Crystal; Space group; System; Functional; Result; experimental value
H6IrNa2Ni; Fm-3m; element: H; PET-OMat, harmonic, on a structure that the potential relaxed and DFT didn't; "1D u_rms (H, 0 K, ML potential) 0.1453 Å; 1D u_rms (H, 298 K, ML potential) 0.161 Å"; -
CsSbAsF7; P1; -; r2SCAN, static, by perturbation theory; "powder-averaged static SHG coefficient 1.56 pm/V; largest zero-frequency second-harmonic coefficient d for co-polarized fields 3.07 pm/V"; -
ordered Zr0.875Ti0.125O2; P1; -; r2SCAN meta-GGA; atomic volume 11.3 Å^3/atom; -
NbOCl3·H2O; P21/c; -; r2SCAN meta-GGA; E_f -1.61 eV atom⁻¹; -
Au3LaPt2; P6/mmm; element: La; PET-MAD, harmonic (on a structure that the potential relaxed and DFT didn't); "lowest zone-center optical phonon frequency (MLIP, imaginary shown as negative) 27 1/cm; ω_max(Γ) (MLIP, no LO-TO splitting) 201 1/cm; phonon ω_min over cell-doubling q (ML potential, < 0 if imaginary) 12 1/cm; imaginary soft-mode frequency from an ML potential (most negative value, 0 if none) 0 1/cm; upper limit of the phonon spectrum predicted by an ML potential 217 1/cm; average phonon frequency from a machine-learning interatomic potential 92 1/cm"; -
LiS2Sc; R-3m; -; r2SCAN, of the electrons alone, at long wavelengths; "birefringence δ 0.332; index of refraction 2.494"; -
CdMg2Pb2Pd5; P4mm; -; r2SCAN meta-GGA; E_f -0.43 eV atom⁻¹; -
Li3S4V; Pmn21; -; r2SCAN meta-GGA; net magnetization 0.00 μB per atom; -
LiYAuTl; F-43m; -; DFT (PBEsol); E_f -0.57 eV atom⁻¹; -
Ga3InLu2O9; P63cm; -; DD-r2SCANH with spin-orbit coupling; calculated bandgap 5.26 eV; -
Os4ThU; F-43m; -; r2SCAN meta-GGA; net magnetization 0.35 μB per atom; -
ClScTe; Pmmn; -; vdW-DF3-opt2; calculated bandgap 0.27 eV; -
KLiNb2O6; R3; -; r2SCAN+rVV10; atomic volume 12.3 Å^3/atom; -
SZn; P3m1; -; r2SCAN, of the electrons alone, at long wavelengths; "index of refraction 2.329; birefringence δ 0.006"; "SZn (phase not stated): refractive index = 2.356 (Ag-activated); SZn (wurtzite, P63mc): size of the birefringence = 0.02"
La4Th; R-3m; -; isotropic Eliashberg theory in PBEsol; superconducting transition temperature from isotropic Eliashberg theory 11.0 K; -
CaLiN; Pnma; -; r2SCAN meta-GGA; "D_calc 2.39 g/cm3; decomposition energy (negative if stable) -37 meV atom⁻¹; atomisation energy per atom 3.59 eV atom⁻¹"; -